DFT results

r2SCAN+D3(BJ)-ATM gives a neutral H interstitial in Ga3AlN2P2 (space group Cm) (32-atom cell, from the pure elements) (remark: doubtful: it includes the strain energy of another functional's geometry) a formation enthalpy of 0.98 eV.
DFT (PBEsol) gives Bi substituting for Te in CdZnTe2 (space group P-4m2) (6.25% Bi) a lattice parameter a of 4.414 Å, a lattice parameter c of 6.322 Å, an average distance from the dopant site to its 4 nearest neighbors of 2.723 Å and a per-atom volume change ΔV/V_0 of 0.299 %.